Calculated properties

When AcPdSi₃ (100) in No. 107 is calculated with DFT-r2SCAN, the surface energy is 1.05 J/m².

When Rh₃In₃Sn₄ (110) in No. 229 (another termination) is calculated with DFT-r2SCAN, the surface energy is 1.04 J/m².

We ran DFT-r2SCAN on Pd₄PbBi₂P (112) in No. 44 and found that its surface energy is 0.67 J/m².

We ran DFT-r2SCAN on the (100) surface of CuZnS2 in P-4m2 and found that its surface energy is 0.57 J/m².

We ran r2SCAN+rVV10 on rock-salt scandium antimonide (100) and found that its surface energy is 0.75 J/m².

We ran r2SCAN+rVV10 on dibarium silicide (210) in No. 62 and found that its surface energy is 0.66 J/m².

When BaY₂Ga₆ (0001) in No. 191 is calculated with DFT-PBE, the surface energy is 0.79 J/m².

When LaNi₄Al (110) in No. 65 (NSP calculation) is calculated with DFT-r2SCAN, the surface energy is 1.65 J/m².

We ran r2SCAN+rVV10 on the (01-12) surface of K2BaPo2 in P-3m1 and found that its surface energy is 0.30 J/m².

We ran DFT-PBE on the (10-10) surface of NiAs-type TiSe in P63/mmc and found that its surface energy is 0.83 J/m².

We ran r2SCAN+rVV10 on CsPt₂P₂ (101) in No. 139 (remark: perhaps lowered by a distortion) and found that its surface energy is 0.50 J/m².

We ran DFT-PBE on YSn₂ (010) in No. 63 and found that its surface energy is 0.85 J/m².

When TaMoAs₂S₄ (001) in No. 10 is calculated with DFT-r2SCAN, the surface energy is 0.05 J/m².

When WSi₂O₇ (010) in No. 3 is calculated with r2SCAN+rVV10 (remark: may be polar), the surface energy is 0.41 J/m².

We ran r2SCAN+rVV10 on CaPb(OH)₄ (001) in No. 10 and found that its surface energy is 0.33 J/m².

When CsThRe₄P₄ (001) in No. 123 (another termination) is calculated with DFT-PBE, the surface energy is 0.49 J/m².

When the (221) surface of Pd3TlH in Pm-3m is calculated with r2SCAN+rVV10, the surface energy is 1.48 J/m².

When BaNbS₃ (21-30) in No. 194 is calculated with DFT-r2SCAN, the surface energy is 0.33 J/m².

We ran DFT-PBE on K₂Cu₃Se₃ (001) in No. 129 and found that its surface energy is 0.06 J/m².

When osmium (0001) in No. 194 is calculated with DFT-r2SCAN, the surface energy is 3.22 J/m².

We ran r2SCAN+rVV10 on the (100) surface of Tl2AlF5 in P4/mmm and found that its surface energy is 0.18 J/m².

We ran DFT-PBE on cesium platinide (0001) in No. 194 (another termination) (remark: may be polar) and found that its surface energy is 0.24 J/m².

When the (0001) surface of Na2Bi3Te6 in R-3m is calculated with DFT-r2SCAN, the surface energy is 0.08 J/m².

We ran DFT-PBE on LiLaSn (210) in No. 216 (remark: perhaps lowered by a distortion) and found that its surface energy is 0.61 J/m².

We ran DFT-r2SCAN on OsIr (100) in No. 51 and found that its surface energy is 2.76 J/m².

We ran r2SCAN+rVV10 on LaZrRh₂ (110) in No. 221 and found that its surface energy is 1.32 J/m².

When the (111) surface of Sc3BeBi in Pm-3m is calculated with r2SCAN+rVV10, the surface energy is 1.41 J/m².

We ran DFT-PBE on Li₂AuSn (110) in No. 216 and found that its surface energy is 0.65 J/m².

When the (110) surface of Nd2AuSi3 in Imm2 is calculated with DFT-r2SCAN, the surface energy is 1.19 J/m².

We ran DFT-PBE on Th₂Hg (001) in No. 140 and found that its surface energy is 0.97 J/m².

We ran DFT-r2SCAN on Au₅Sn (10-10) in No. 189 and found that its surface energy is 0.61 J/m².

When SrLaGa (010) in No. 63 is calculated with DFT-PBE, the surface energy is 0.30 J/m².